Calculated properties

According to r²SCAN, orthorhombic silver gold fluoride (Ag4AuF5) (space group No. 71) has a bulk-to-shear modulus ratio of 5.70, a longitudinal wave speed c_L of 3.25 km s⁻¹, a transverse speed of sound of 1.22 km s⁻¹, a mean acoustic wave velocity of 1.39 km s⁻¹, a Debye characteristic temperature of 165 K and a κ_L,min of 0.51 W/(m K).

According to r²SCAN, La2NiIr4Ge3 (space group P-4m2) has an enthalpy of formation of -0.76 eV atom⁻¹.

At the r²SCAN level, orthorhombic hafnium (space group No. 63) shows an unscreened Drude plasma frequency ħω_p of 3.65 eV, a minimum unscreened ħω_p over polarizations of 3.43 eV, a lowest-energy plasmon of 8.97 eV, a solar absorptance α_s (opaque) of 42 %, a visible light transmittance of a 10 nm film of 19 % and a spectral width of the indefinite-permittivity range of 0.00 eV.

According to r²SCAN+U, monoclinic barium lanthanum chromium oxide (BaLaCr2O8) (space group No. 5) has a ρλ along the worst axis of 655 ×10⁻¹⁶ Ω m² and a spin polarisation of the current of 100 %.

According to r²SCAN, tetragonal Hf-Nb-Zn compound Hf2NbZn (space group No. 123) has a minimum hafnium–niobium bond distance d_min of 2.91 Å and a minimum hafnium–zinc bond distance d_min of 2.91 Å.

According to r²SCAN, trigonal La-Au-Ga compound La2Au6Ga (space group No. 164) has a DOS at E_F of 0.40 per eV per atom.

According to r²SCAN+rVV10, LaSbS (space group P4/nmm) has a lanthanum 5d occupation number per atom of 1.9, a lanthanum 4f occupation number per atom of 0.2, a centroid of the occupied La 4f PDOS (E_F = 0) of -2.12 eV, an antimony 5s occupation number per atom of 1.6, a centroid of the occupied Sb 5s PDOS (E_F = 0) of -9.16 eV and an antimony 5p occupation number per atom of 3.3.

At the r²SCAN+rVV10 level, monoclinic SrPb2GeTe4 (space group No. 10) shows a minimum germanium–tellurium bond distance d_min of 3.10 Å, a minimum lead–tellurium bond distance d_min of 3.19 Å and a minimum strontium–tellurium bond distance d_min of 3.23 Å.